Calculated properties

formula; symmetry; system; method; remark; result
HNMe2 adsorbed on Ir(111), with a quarter layer of O in fcc hollows (2×2); -; coverage 0.98 per nm², intact; rev-vdW-DF2; -; shortest N-Ir bond length between adsorbate and surface 2.23 Å
reaction of adsorbed cyclo[C(CHCH2)CHCHCHCHCH] with adsorbed O to adsorbed cyclo[C(CHCH)CHCHCHCHCH] and OH on Mo(321); -; -; RPBE//rev-vdW-DF2; not checked against measurements; reaction energy with each species adsorbed separately 0.50 eV
an isolated pair of neutral Al and As atoms; -; lowest electronic state found, positive if the As end is positive; scalar-relativistic r2SCAN; -; "dipole moment with the atoms 1.1 Å apart -0.83 D; dipole moment with the atoms 1.2 Å apart -1.14 D; dipole moment with the atoms 1.3 Å apart -1.53 D; dipole moment with the atoms 1.4 Å apart -1.93 D; dipole moment with the atoms 1.5 Å apart -2.31 D; dipole moment with the atoms 1.6 Å apart -2.63 D"
β-Si3N4; #176; phosphorus at the silicon position complexed with a missing nitrogen atom (P_Si–V_N), charge -1, spin 1/2, on the N site with 3 Si at a mean 1.74 Å, about C1 symmetry, nucleus: Si with 3 N at 1.78 to 1.83 Å, 2.82 Å from the atom with the most spin; HSE06; "this charge is never the stable one; the isotropic part lacks core polarization"; "isotropic ²⁹Si hyperfine parameter A_iso -402 MHz; A_dip(²⁹Si) (A∥ = A_iso + 2A_dip) -20.0 MHz"
oxygen-deficient Er-doped rutile TiO2 (2 Ti-site Er and 1 O vacancy in 16 f.u.); -; lowest arrangement found, stress-free, space group P1, the ideal rutile cell's axes a ≤ b; LDA; "not checked against measurements; the rutile cell can't hold a distortion that may lower it; the cell is polar, so this may be a frozen ferroelectric's response; undoped rutile TiO2 comes out much too soft; includes local shifts around the defects"; ionic polarization P_ion (nominal charges) 9.7 μC cm⁻²
one Na atom on unsupported 1T-PtSe2 monolayer with one missing Pt atom; -; -; HSE06+rVV10 on r2SCAN+rVV10 geometries; not checked against measurements; "crossing barrier from the upper face to the lower face, with the landed adatom as initial state 1.20 eV; through-layer migration barrier for an atom landing on the lower face, relative to its landing site 1.16 eV"
amorphous SiO2 surface with OH at an areal density of 4.1 nm⁻²; -; "F atom (bonded to Ti; accepting an H bond from O; one of 4 alike) of intact adsorbed TiF4, coverage 0.69 per nm²"; r2SCAN on r2SCAN+rVV10 geometries; "one small patch, and a learned potential made the glass; the surface is metastable, as it has a lower form"; "Bader charge on F in the ground state -0.72 e; Bader atomic charge q(F) in the core-hole final state, hole charge counted 0.01 e; adsorbate Bader electron gain in the core-hole state (overstates charge transfer) 0.12; initial-state F 1s CLS range over like atoms (max − min) 0.39 eV"
the reaction HCl* → Cl* + H* on Co/Si-terminated CoSi(100) precovered with 8.5 Cl per nm²; -; 1.17 nm² cell; rev-vdW-DF2; "this method missed its lab check on clean surfaces' barriers; the surface itself rearranges"; "activation energy from the adsorbed reactant 0.81 eV; transition-state energy referenced to the vapour-phase reactant 0.59 eV"